Computed values

Crystal	Case	Theory	Remark	log10[uptake rate on Ru(0001) / uptake rate on Al2O3] at 150 °C
clean ruthenium (0001) versus OH-terminated amorphous Al2O3 (7.2 OH/nm²)	initial uptake of trimethylaluminium after the inhibitor aniline (100 Pa; a full layer wherever it stays), precursor pressure at the surface 10 Pa	transition-state theory on r2SCAN+rVV10 (no better than guessing on published processes)	this method missed its lab check on sticking probabilities; first steps on ideal surfaces, not a film's selectivity; one patch of a glass that a learned potential made; the slab has a lower form; this approach missed its lab check on selectivity; uptake on Ru(0001) may be too high	0.0